compound & space group & system & theory & remark & result \\
\hline
Fe2Al3Si & Fd-3m & As substituting for Al, 1 in 12 & PET-OMat-S (machine-learned potential) & - & substitution energy 1.31 eV \\
LaYAgAl & P4mm & (110) surface, 7.6 Å film & rev-vdW-DF2 & - & work function 3.37 eV \\
Si4C & I41/amd & - & HSE12s & - & near-Fermi-level density of states (DOS, window half-width ≈ 0.2 eV) 0.042 states/eV per atom \\
Sc2AsS & R-3m & La_Sc, 1 of 14 replaced & AM05 & doubtful: it includes the strain energy of another functional's geometry & substitution energy 0.26 eV \\
Tl2MgSiTe4 & I-42m & - & HSE06 & - & cell volume per atom 32.3 A^3/atom \\
SnAu2Sb & R-3m & - & PBEsol & - & near-Fermi-level density of states (DOS, window half-width ≈ 0.2 eV) 0.463 states/eV per atom; mean magnitude of the group velocity on the Fermi surface 10.17 10⁵ m/s \\
Zr4Ag4Si3Ge5 & I4mm & - & SOGGA & doubtful: it includes the strain energy of another functional's geometry & E_form -0.50 eV per atom \\
MgCd2SnO4 & Amm2 & neutral Mg-on-Cd antisite, 32-atom cell, from the pure elements & HSE06+D3(BJ) & doubtful: it includes the strain energy of another functional's geometry & formation energy -3.07 eV \\
BiSb3V4O16 & P2 & - & HSE06 & - & mass per unit volume 5.289 g/cc; average nearest-neighbor distance 1.784 Å; cell length a 4.995 Å; c 5.325 Å; interaxial angle β in the conventional cell 90.17 deg; mean interatomic distance between bismuth and its 8 nearest neighbouring atoms 2.500 Å \\
Mg2Ge2SbAs3 & C2 & - & LC-ωPBE & doubtful: it includes the strain energy of another functional's geometry & mixing enthalpy with respect to I-42d MgGeAs2 and I-42d MgGeSb2 15.03 meV/atom \\
In2ZnZr3 & P4/mmm & H_i (q = 0), 24-atom simulation cell & PBEsol & - & near-Fermi-level density of states (DOS, window half-width ≈ 0.4 eV) 0.675 states/eV per atom \\
LaCaS2 & - & (110) slab, approx. thickness: 12 Å, orientation: {100} (parent cubic basis) & WC & - & near-Fermi-level density of states (DOS, window half-width ≈ 0.2 eV) 0.323 states/eV per atom \\